We ran r²SCAN on the (101̄1) surface plane of RhPt₂Al₄ (R3̄m) (10.8 Å film) and found that its work function is 4.0 eV.
When N_S (site 6 of 8) in Mo₂VReS₈ (Cm) (1 in 16) is calculated with vdW-DF-cx, the density of states N(E) averaged over approximately EF ± 0.4 eV is 0.294 states/eV per atom.
We ran DFT-LDA on the (1 0 0) surface plane of WTiO₄ (P2₁2₁2) (4.6 Å film) and found that its E_vac − E_VBM is 5.8 eV.
We ran r²SCAN+rVV10 on Ag substituting for Ni in NiP2 (Pnnm) (12.5% Ag) and found that its density of states N(E) averaged over approximately EF ± 0.4 eV is 0.278 states/eV per atom.
When the (1 0 0) surface plane of LaNiGeN (P4/nmm) (7.6 Å film) is calculated with HSE, the work function is 2.6 eV.
We ran r²SCAN+SOC on LaAl₂Si₂ (P3̄m1) and found that its density of states N(E) averaged over approximately EF ± 0.4 eV is 0.327 states/eV per atom.
When Zr_Al[0] in ZrTa₂Al₄ (I4/mmm) (28-atom cell) is calculated with DFT-LDA, the density of states N(E) averaged over approximately EF ± 0.4 eV is 0.538 states/eV per atom.
We ran GGA-PBEsol on Mg₄Zn₄SeTe₇ (Pmm2) and found that its effective mass of electrons is 0.14 m0.
We ran r²SCAN on As_N in TaMoN (P4/nmm) (25% As) and found that its density of states N(E) averaged over approximately EF ± 0.4 eV is 0.388 states/eV per atom.
When Mo₃Re₂S₁₀ (Cm) is calculated with rVV10, the E_f is -0.7 eV per atom.
When a thin (100)-oriented layer of Ru₅Rh (about 12 Å thick ({10-11} on the underlying hexagonal axes)) is calculated with HSE, the computed band gap Eg is 0.0 eV.
When the (1 0 0) surface plane of Nb₂Se (C2/m) (13.9 Å film) is calculated with r²SCAN+SOC, the density of states N(E) averaged over approximately EF ± 0.2 eV is 0.465 states/eV per atom.
When Mo₂S₃Te (P2/m) is calculated with r²SCAN+D3(BJ), the atomic volume is 20 Å^3/atom.
When ZrPtZn (P6̄2m) is calculated with GGA-PBEsol, the elastic stiffness constant C33 is 165.4 GPa, the elastic stiffness constant C44 is 71.62 GPa, the maximum phonon frequency at Γ (simulation cell) is 214.3 cm-1, the νH is 0.356, the longitudinal wave velocity of the polycrystalline aggregate is 4.488 km s⁻¹ and the transverse elastic wave velocity in the polycrystal is 2.122 km s⁻¹.
We ran HSE on α-Cu3V2O8 (P-1) and found that its maximum site-projected spin moment is 0.761 μ_B.
When TaNb₅Ru₆ (Immm) is calculated with MACE-MPA-0 (machine-learned potential), the G_VRH is 95.54 GPa, the aggregate Young's modulus Y (VRH) is 252.6 GPa, the νH is 0.322, the longitudinal wave velocity of the polycrystalline aggregate is 5.822 km s⁻¹, the transverse elastic wave velocity in the polycrystal is 2.985 km s⁻¹ and the θD from the mean sound velocity is 393.7 K.